{"formula": "amorphous ternary oxide containing indium and gallium in a mole ratio of 2 to 1", "case": "O atom (bonded to 3 Ga; 2.50 Å from the defect) at an O vacancy holding two H (charge +2; as one H on metal and a hydroxyl; the missing O was bonded to 2 In and 2 Ga; nearest metals Ga at 1.8 Å, Ga at 1.9 Å, In at 2.7 Å, In at 3.2 Å and Ga at 3.5 Å)", "xc": "r2SCAN meta-GGA", "remark": "such values missed their lab check; a learned potential made the glass; includes a lasting rearrangement of the glass", "¹⁷O quadrupole coupling C_Q (eQV_zz/h) [MHz]": 4.80, "EFG asymmetry parameter η": 0.45}
{"formula": "initially clean Mo(100) with 2.5 S atoms added per nm²", "case": "recoil ejection of Mo from the surface, outward normal kick, Mo site with 9 Mo-Mo and 1 Mo-S bonds to the surface, 0.98 Å down from the uppermost atom, 0.79 nm² surface cell at 0 K", "xc": "r2SCAN molecular dynamics", "remark": "not checked against measurements", "est. post-escape outward K.E. of Mo (recoil energy 7.046 eV) [eV]": 0.24, "est. post-escape outward K.E. of Mo (recoil energy 9.502 eV) [eV]": 2.76}
{"formula": "Ru", "sg": "Fm-3m", "case": "under a constant hydrostatic pressure of 4 GPa, in tension along [111], other stresses relaxed, stress and strain counted from the hydrostatic state", "xc": "r2SCAN meta-GGA", "min. phonon freq. (2.5% tensile strain, small-supercell q-points, excl. Γ acoustic modes, imaginary if < 0) [THz]": 2.06}
{"formula": "cubic diamond (C)", "case": "sodium at a substitutional site, charge 0, spin 3/2, about Td symmetry, nucleus: C with 4 C at 1.54 to 1.55 Å, 2.54 Å from the atom with the most spin, mean of 12 alike", "xc": "HSE06 hybrid DFT", "¹³C Fermi contact term a [MHz]": 3.64, "dipolar part of the ¹³C hyperfine interaction, (A∥ − A_iso)/2 [MHz]": -0.44, "Voronoi spin population of the atom [electrons]": 0.014, "s contribution to the site's PAW-sphere spin magnetisation [electrons]": 0.002, "PAW-sphere p spin population of the atom [electrons]": 0.010}
{"formula": "rhombohedral GaInZnO₄", "sg": "R3m, No. 160", "case": "yttrium dopant on an indium site", "xc": "DD-RSH-CAM", "remark": "the carriers may be the host's own; a charge may not be stable; a further charge may be stable", "highest stable charge state [e]": 1}
{"formula": "zincite (ZnO)", "case": "complex of a nitrogen dopant on an oxygen site and a silver dopant on a zinc site, charge 0, spin 1, about C1 symmetry, nucleus: Zn with 3 O at 1.95 to 1.98 Å and 1 N at 1.97 Å, 1.97 Å from the atom with the most spin", "xc": "PBEsol on HSE06 geometries", "remark": "the ground state is unsure; the isotropic part lacks core polarization", "⁶⁷Zn isotropic hyperfine interaction A_iso [MHz]": -9.94, "b(⁶⁷Zn) (hyperfine convention A∥ = a + 2b) [MHz]": 1.54}
{"formula": "c-BN", "case": "complex of a beryllium dopant on a boron site and a beryllium dopant on a boron site, lowest-energy configuration for each charge state", "xc": "HSE06 hybrid DFT", "remark": "not checked against measurements", "hydrostatic strain-induced shift in formation energy for charge state q = -1 at ΔV/V = -1.5%, with E_F at the valence band maximum [meV]": 207, "hydrostatic strain-induced shift in formation energy for charge state q = -1 at ΔV/V = +1.5%, with E_F at the valence band maximum [meV]": -208, "change in defect formation energy at -2% biaxial strain in the (001) plane, most favorable orientation, charge state -1, Fermi level at the VBM [meV]": 143, "change in defect formation energy at +2% biaxial strain in the (001) plane, most favorable orientation, charge state -1, Fermi level at the VBM [meV]": -716, "E_form(ε = -1%) − E_form(ε = 0), uniaxial σ ∥ [110], q = -1, E_F = E_V, lowest-energy orientation [meV]": -44, "E_form(ε = +1%) − E_form(ε = 0), uniaxial σ ∥ [110], q = -1, E_F = E_V, lowest-energy orientation [meV]": -176}
{"formula": "bare Cu2O(111)", "case": "surface Cu atom (bonded to O, and to N of the adsorbate; 0.6 Å below the adsorbate-free surface's top heavy atom) beside intact adsorbed aniline, coverage 0.81 per nm²", "xc": "r2SCAN+rVV10", "remark": "another termination may be more stable; the surface is metastable, as it has a lower form; includes a rearrangement of the slab", "length of the Cu–O bond [Å]": 1.85, "Cu–N(ads) bond length [Å]": 1.94}